{"formula": "ligand redistribution TaI5(g) + Si2H6(g) → TaHI4(g) + SiH3SiH2I(g)", "xc": "transition-state theory with Eckart tunneling on PW6B95-D3(BJ)//ωB97X-D3(BJ)", "remark": "not checked against measurements", "log10 of the bimolecular rate constant in cm³/(molecule·s) at 100 °C (high-pressure limit)": -21.8, "log10 of the bimolecular rate constant in cm³/(molecule·s) at 200 °C (high-pressure limit)": -20.3, "log10 of the bimolecular rate constant in cm³/(molecule·s) at 300 °C (high-pressure limit)": -19.3, "log10 of the bimolecular rate constant in cm³/(molecule·s) at 400 °C (high-pressure limit)": -18.6}
{"formula": "gas-phase formation of WClF5 and HF from WF6 and HCl by protonolysis", "xc": "transition-state theory with Eckart tunneling on ωB97M-V//ωB97X-D3(BJ)", "remark": "this method missed its lab check on rates; part of the path wasn't followed, so the barrier may be higher", "log10 of the bimolecular rate constant in cm³/(molecule·s) at 100 °C (high-pressure limit)": -28.0, "log10 of the bimolecular rate constant in cm³/(molecule·s) at 200 °C (high-pressure limit)": -24.7, "log10 of the bimolecular rate constant in cm³/(molecule·s) at 300 °C (high-pressure limit)": -22.6, "log10 of the bimolecular rate constant in cm³/(molecule·s) at 400 °C (high-pressure limit)": -21.1}
{"formula": "ligand redistribution NbI5(g) + Si2H6(g) → NbHI4(g) + SiH3SiH2I(g)", "xc": "transition-state theory with Eckart tunneling on PW6B95-D3(BJ)//ωB97X-D3(BJ)", "remark": "not checked against measurements", "log10 of the bimolecular rate constant in cm³/(molecule·s) at 100 °C (high-pressure limit)": -21.2, "log10 of the bimolecular rate constant in cm³/(molecule·s) at 200 °C (high-pressure limit)": -19.8, "log10 of the bimolecular rate constant in cm³/(molecule·s) at 300 °C (high-pressure limit)": -19.0, "log10 of the bimolecular rate constant in cm³/(molecule·s) at 400 °C (high-pressure limit)": -18.3}
{"formula": "TiI4 + HN(CH3)2 → Ti(N(CH3)2)I3 + HI (protonolysis, gas phase)", "xc": "transition-state theory with Eckart tunneling on PBE0-D3(BJ)//ωB97X-D3(BJ)", "remark": "the same calculation in ωB97M-V missed its lab check on rates", "log10 of the bimolecular rate constant in cm³/(molecule·s) at 100 °C (high-pressure limit)": -16.2, "log10 of the bimolecular rate constant in cm³/(molecule·s) at 200 °C (high-pressure limit)": -15.6, "log10 of the bimolecular rate constant in cm³/(molecule·s) at 300 °C (high-pressure limit)": -15.2, "log10 of the bimolecular rate constant in cm³/(molecule·s) at 400 °C (high-pressure limit)": -14.9}
{"formula": "gas-phase reaction HN(CH3)2 + SiH(NH2)3 → H2 + Si(NH2)3(N(CH3)2)", "case": "second reactant: a molecular model of a hydride on nitride; surface modeled: silicon nitride", "xc": "transition-state theory with Eckart tunneling on r2SCAN-D4//ωB97X-D3(BJ)", "remark": "not checked against measurements", "log10 of the bimolecular rate constant in cm³/(molecule·s) at 100 °C (high-pressure limit)": -28.7, "log10 of the bimolecular rate constant in cm³/(molecule·s) at 200 °C (high-pressure limit)": -26.0, "log10 of the bimolecular rate constant in cm³/(molecule·s) at 300 °C (high-pressure limit)": -24.2, "log10 of the bimolecular rate constant in cm³/(molecule·s) at 400 °C (high-pressure limit)": -22.9}
{"formula": "the gas-phase abstraction Ru(cymene)(chd) + OH → Ru(cyclo[C(C(CH3)2)CHCHC(CH3)CHCH])(chd) + H2O", "case": "chd: 1,3-cyclohexadiene, cymene: p-cymene", "xc": "transition-state theory with Eckart tunneling on r2SCAN-D4//ωB97X-D3(BJ)", "remark": "not checked against measurements; overstated, as the saddle lies below the reactants", "log10 of the bimolecular rate constant in cm³/(molecule·s) at 100 °C (high-pressure limit)": -9.3, "log10 of the bimolecular rate constant in cm³/(molecule·s) at 200 °C (high-pressure limit)": -9.2, "log10 of the bimolecular rate constant in cm³/(molecule·s) at 300 °C (high-pressure limit)": -9.2, "log10 of the bimolecular rate constant in cm³/(molecule·s) at 400 °C (high-pressure limit)": -9.1}
{"formula": "the gas-phase ligand exchange TiF4 + Al(CH3)3 → Ti(CH3)F3 + Al(CH3)2F", "xc": "transition-state theory with Eckart tunneling on PBE0-D3(BJ)//ωB97X-D3(BJ)", "remark": "not checked against measurements; overstated, as the saddle lies below the reactants", "log10 of the bimolecular rate constant in cm³/(molecule·s) at 100 °C (high-pressure limit)": -9.8, "log10 of the bimolecular rate constant in cm³/(molecule·s) at 200 °C (high-pressure limit)": -10.4, "log10 of the bimolecular rate constant in cm³/(molecule·s) at 300 °C (high-pressure limit)": -11.0, "log10 of the bimolecular rate constant in cm³/(molecule·s) at 400 °C (high-pressure limit)": -11.4}
{"formula": "gas-phase reaction Mo(CO)5 + Si(OH)(CH3)(OSiH3)2 → MoH(OSi(CH3)(OSiH3)2)(CO)5", "case": "second reactant: a molecular model of a silanol beside a methyl; surface modeled: a low-k organosilicate", "xc": "transition-state theory with Eckart tunneling on ωB97M-V//ωB97X-D3(BJ)", "remark": "not checked against measurements", "log10 of the bimolecular rate constant in cm³/(molecule·s) at 100 °C (high-pressure limit)": -25.1, "log10 of the bimolecular rate constant in cm³/(molecule·s) at 200 °C (high-pressure limit)": -23.4, "log10 of the bimolecular rate constant in cm³/(molecule·s) at 300 °C (high-pressure limit)": -22.2, "log10 of the bimolecular rate constant in cm³/(molecule·s) at 400 °C (high-pressure limit)": -21.3}
{"formula": "gas-phase reaction Al(CH3CH(CH3)O)(CH3)2 + cyclo[OSiH2OSiH2OSiH2] → Al(OSiH2OSiH2OSiH2OCH(CH3)2)(CH3)2", "case": "second reactant: a molecular model of a siloxane ring of three Si; surface modeled: silica", "xc": "transition-state theory with Eckart tunneling on PBE0-D3(BJ)//ωB97X-D3(BJ)", "remark": "not checked against measurements; overstated, as the saddle lies below the reactants", "log10 of the bimolecular rate constant in cm³/(molecule·s) at 100 °C (high-pressure limit)": -9.6, "log10 of the bimolecular rate constant in cm³/(molecule·s) at 200 °C (high-pressure limit)": -9.5, "log10 of the bimolecular rate constant in cm³/(molecule·s) at 300 °C (high-pressure limit)": -9.7, "log10 of the bimolecular rate constant in cm³/(molecule·s) at 400 °C (high-pressure limit)": -10.4}
{"formula": "ligand redistribution Ir(CH2CHCH2)(CO)3(g) + Al(CH3)3(g) → Ir(CH3)(CO)3(g) + Al(CH2CHCH2)(CH3)2(g)", "xc": "transition-state theory with Eckart tunneling on PW6B95-D3(BJ)//ωB97X-D3(BJ)", "remark": "not checked against measurements; part of the path wasn't followed, so the barrier may be higher; a lower saddle may exist", "log10 of the bimolecular rate constant in cm³/(molecule·s) at 100 °C (high-pressure limit)": -24.6, "log10 of the bimolecular rate constant in cm³/(molecule·s) at 200 °C (high-pressure limit)": -22.7, "log10 of the bimolecular rate constant in cm³/(molecule·s) at 300 °C (high-pressure limit)": -21.4, "log10 of the bimolecular rate constant in cm³/(molecule·s) at 400 °C (high-pressure limit)": -20.4}
{"formula": "the gas-phase reaction HCl + SiH3OSiOSiH3 → SiHCl(OSiH3)2", "case": "second reactant: a molecular model of a twofold Si, which is a silylene; surface modeled: silica", "xc": "transition-state theory with Eckart tunneling on ωB97M-V//ωB97X-D3(BJ)", "remark": "not checked against measurements", "log10 of the bimolecular rate constant in cm³/(molecule·s) at 100 °C (high-pressure limit)": -20.9, "log10 of the bimolecular rate constant in cm³/(molecule·s) at 200 °C (high-pressure limit)": -19.3, "log10 of the bimolecular rate constant in cm³/(molecule·s) at 300 °C (high-pressure limit)": -18.2, "log10 of the bimolecular rate constant in cm³/(molecule·s) at 400 °C (high-pressure limit)": -17.4}
{"formula": "gas-phase reaction MoOCl4 + SiH(OSiH3)3 → MoH(O)Cl3 + SiCl(OSiH3)3", "case": "second reactant: a molecular model of a hydride; surface modeled: silica", "xc": "transition-state theory with Eckart tunneling on r2SCAN-D4//ωB97X-D3(BJ)", "remark": "not checked against measurements; part of the path wasn't followed, so the barrier may be higher", "log10 of the bimolecular rate constant in cm³/(molecule·s) at 100 °C (high-pressure limit)": -25.4, "log10 of the bimolecular rate constant in cm³/(molecule·s) at 200 °C (high-pressure limit)": -23.5, "log10 of the bimolecular rate constant in cm³/(molecule·s) at 300 °C (high-pressure limit)": -22.1, "log10 of the bimolecular rate constant in cm³/(molecule·s) at 400 °C (high-pressure limit)": -21.2}
{"formula": "ligand redistribution SiH2I2(g) + Al(CH3)3(g) → SiHI2CH3(g) + AlH(CH3)2(g)", "xc": "transition-state theory with Eckart tunneling on r2SCAN-D4//ωB97X-D3(BJ)", "remark": "not checked against measurements", "log10 of the bimolecular rate constant in cm³/(molecule·s) at 100 °C (high-pressure limit)": -23.4, "log10 of the bimolecular rate constant in cm³/(molecule·s) at 200 °C (high-pressure limit)": -21.7, "log10 of the bimolecular rate constant in cm³/(molecule·s) at 300 °C (high-pressure limit)": -20.6, "log10 of the bimolecular rate constant in cm³/(molecule·s) at 400 °C (high-pressure limit)": -19.8}
{"formula": "the gas-phase insertion ZrF4 + SiH2 → Zr(SiH2F)F3", "xc": "transition-state theory with Eckart tunneling on ωB97M-V//ωB97X-D3(BJ)", "remark": "this method missed its lab check on rates; in ωB97M-V at 300 °C it's limited by collisions, so only an upper bound; overstated, as the saddle lies below the reactants; may be far slower at low pressure", "log10 of the bimolecular rate constant in cm³/(molecule·s) at 100 °C (high-pressure limit)": -9.4, "log10 of the bimolecular rate constant in cm³/(molecule·s) at 200 °C (high-pressure limit)": -9.3, "log10 of the bimolecular rate constant in cm³/(molecule·s) at 300 °C (high-pressure limit)": -9.3, "log10 of the bimolecular rate constant in cm³/(molecule·s) at 400 °C (high-pressure limit)": -9.2}
{"formula": "conversion of gaseous Ta((CH3)3CN)(N(CH3)2)3 and NH3 into gaseous Ta((CH3)3CNH)(N(CH3)2)3(NH2) via addition", "xc": "transition-state theory with Eckart tunneling on PW6B95-D3(BJ)//ωB97X-D3(BJ)", "remark": "not checked against measurements; may be far slower at low pressure", "log10 of the bimolecular rate constant in cm³/(molecule·s) at 100 °C (high-pressure limit)": -21.9, "log10 of the bimolecular rate constant in cm³/(molecule·s) at 200 °C (high-pressure limit)": -20.3, "log10 of the bimolecular rate constant in cm³/(molecule·s) at 300 °C (high-pressure limit)": -19.1, "log10 of the bimolecular rate constant in cm³/(molecule·s) at 400 °C (high-pressure limit)": -18.2}
{"formula": "gas-phase oxidative addition Rh(MeCp) + H2O → RhH(MeCp)(OH)", "xc": "transition-state theory with Eckart tunneling on r2SCAN-D4//ωB97X-D3(BJ)", "remark": "the same calculation in ωB97M-V missed its lab check on rates; needs a change of spin, so may be far slower; may be far slower at low pressure", "log₁₀ k∞ at 100 °C (singlet PES, k∞ in cm³ molec⁻¹ s⁻¹)": -11.6, "log₁₀ k∞ at 200 °C (singlet PES, k∞ in cm³ molec⁻¹ s⁻¹)": -12.0, "log₁₀ k∞ at 300 °C (singlet PES, k∞ in cm³ molec⁻¹ s⁻¹)": -12.3, "log₁₀ k∞ at 400 °C (singlet PES, k∞ in cm³ molec⁻¹ s⁻¹)": -12.4}